DFT results

| Formula | Symmetry | System | Theory | Remark | Result |
|---|---|---|---|---|---|
| rhombohedral MgLa2WO6 | R-3 | - | r2SCAN meta-GGA | - | lattice constant a 5.789 Å; lattice constant c 12.87 Å; density 7.760 g/cm³; mean distance to the nearest neighbour 2.105 Å; shortest distance from Mg to its first shell of neighbours 2.061 Å; longest distance from Mg to its first shell of neighbours 2.061 Å |
| LaCeBr6 | P-6 | - | PBE+D3 | - | net magnetic moment 0.12 μB per atom |
| rhombohedral Sn2GePb | R3m | - | GGA-PBE | doubtful | mean Fermi velocity 6.140 10⁵ m/s |
| Pt2ZnSn | F-43m | at 12 GPa | GGA-PBEsol | - | calculated band gap 0.00 eV |
| CoAuSe4 | P21/c | -2% biaxial strain in the (001) plane | GGA-PBE | - | volume 19.3 Å³ per atom |
| β-Si3N4 | - | ε_biax = +1.5% in the (0001) plane, all other strains zero | GGA-PBE | - | hole mass (harmonic mean over directions) 1.105 m_e; energy relative to the unstrained cell 8.261 meV/atom; mean in-plane stress, positive in tension 8.292 GPa |
| InBN2 | R3m | - | GGA-PBEsol | doubtful | mean electronic relative permittivity 8.347; long-wavelength refractive index (mean over directions) 2.889 |
| hexagonal NbMoN2 | P-6m2 | at p = 2.5 GPa | r2SCAN meta-GGA | - | volume 10.3 Å³ per atom |